- RuCo2Mg3 [P-3m1, #164], (01-11) slab: r2SCAN surface energy 1.14 J m-2